First-principles data

r2SCAN+rVV10 gives the clean Ir(111) surface after uptake of 3.9 I atoms/nm² (0.76 nm² surface cell) (remark: from a provisional projection) an average back-bond ICOHP to Ir before surface modification (bonds that stay intact, surface Ir that receives 1 added I) of -1.53 eV and a mean ICOHP of remaining iridium–iridium back bonds after the modification at surface Ir attached to 1 added I of -1.47 eV.